DFT results

| formula | space group | method | remark | mixing energy relative to HfTiN₂O and HfTiN₂S in the I4mm structure [meV/atom] |
|---|---|---|---|---|
| Hf₂Ti₂N₄SO | Amm2 | WC | doubtful: it includes the strain energy of another functional's geometry | 62.90 |